Computed values

DFT (PBEsol) predicts that a (0 0 1) slab of MnAl2Ge (space group Cmcm) (film thickness 7.9 Å) has a mean distance to the nearest neighbour of 2.456 Å, a distance between the film's outermost nuclei of 6.416 Å and a shortest distance between two atoms of 2.389 Å.

r2SCAN meta-GGA gives a (1 1 0) slab of TiNb (space group Pm-3m) (film thickness 4.6 Å) a mean distance to the nearest neighbour of 2.607 Å, a distance between the film's outermost nuclei of 2.137 Å and a shortest distance between two atoms of 2.607 Å.

DFT (PBEsol) gives a (110) film of HfPdCu (about 7 Å thick, with Zn for the outermost Cu) a mean distance to the nearest neighbour of 2.686 Å, a height between the outermost atoms of 4.976 Å and a distance from a replaced site to the nearest atom of the rest of the film of 2.701 Å.

r2SCAN meta-GGA predicts that a (1 0 0) slab of NaO3 (space group Imm2) (film thickness 9.3 Å) has a mean distance to the nearest neighbour of 1.597 Å, a distance between the film's outermost nuclei of 8.014 Å and a shortest distance between two atoms of 1.328 Å.

r2SCAN meta-GGA gives a (1 1 0) slab of Ga2GeBi (space group I-42d) (film thickness 4.2 Å) a mean distance to the nearest neighbour of 2.468 Å, a distance between the film's outermost nuclei of 3.456 Å and a shortest distance between two atoms of 2.394 Å.

DFT (PBEsol) gives a slab model of the (10-10) surface of GaF3 (thickness ≈ 7 Å, Br substituted for the outermost F) a mean distance to the nearest neighbour of 1.870 Å, a height between the outermost atoms of 9.330 Å and a distance from a replaced site to the nearest atom of the rest of the film of 2.214 Å.

r2SCAN meta-GGA gives a (1 1 1) slab of Ag3ZnIn8 (space group Pm-3m) (film thickness 3.8 Å) a mean distance to the nearest neighbour of 2.766 Å, a distance between the film's outermost nuclei of 1.455 Å and a shortest distance between two atoms of 2.754 Å.

DFT (PBEsol) gives a (1 0 0) slab of BaEr2NiO5 (space group Immm) (film thickness 5.5 Å) (remark: doubtful) a mean distance to the nearest neighbour of 2.158 Å, a distance between the film's outermost nuclei of 4.251 Å and a shortest distance between two atoms of 1.855 Å.

r2SCAN meta-GGA gives the (0001) surface of IrPd3As8 (space group R-3) (10.4 Å film) a mean distance to the nearest neighbour of 2.459 Å, a distance between the film's outermost nuclei of 8.831 Å and a shortest distance between two atoms of 2.434 Å.

HSE06 hybrid DFT gives the (001) surface of Sr2ZnO3 (space group C2/c) (17.7 Å film) a mean distance to the nearest neighbour of 2.105 Å, a distance between the film's outermost nuclei of 16.85 Å and a shortest distance between two atoms of 1.897 Å.

r2SCAN meta-GGA gives a (1 1 0) slab of LaYAgZn (space group P4mm) (film thickness 7.7 Å) a mean distance to the nearest neighbour of 3.053 Å, a distance between the film's outermost nuclei of 5.252 Å and a shortest distance between two atoms of 2.951 Å.

r2SCAN+rVV10 predicts that a 2D sheet of PbAt2 (space group P6_3mc) (2-layer) has a mean distance to the nearest neighbour of 3.313 Å, a height between the outermost atoms of 11.24 Å and a mean spacing of the layers of 7.288 Å.

r2SCAN meta-GGA gives a (1 0 0) slab of SnGeTe2 (space group Fdd2) (film thickness 15.1 Å) a mean distance to the nearest neighbour of 2.832 Å, a distance between the film's outermost nuclei of 12.89 Å and a shortest distance between two atoms of 2.665 Å.

r2SCAN meta-GGA gives the (100) surface of Ti2Pt2In (space group P4/mbm) (3.7 Å film) a mean distance to the nearest neighbour of 2.629 Å, a distance between the film's outermost nuclei of 3.082 Å and a shortest distance between two atoms of 2.555 Å.

r2SCAN meta-GGA gives a (1 0 0) slab of SrRuRhSi2 (space group I-4m2) (film thickness 6.2 Å) a mean distance to the nearest neighbour of 2.528 Å, a distance between the film's outermost nuclei of 4.633 Å and a shortest distance between two atoms of 2.318 Å.

r2SCAN+D3(BJ) gives a 2D sheet of NbTeI3 (space group P2/c) (1L) a mean distance to the nearest neighbour of 2.799 Å, a height between the outermost atoms of 6.009 Å, a lattice constant a of 7.229 Å and a lattice constant b of 13.70 Å.